Computed values

[r2SCAN+rVV10] Ge1 In2 Te6 (C2/c): formation energy per atom = -0.15 eV atom⁻¹
[r2SCAN meta-GGA] NbPtGa (P-6m2): formation energy per atom = -0.64 eV atom⁻¹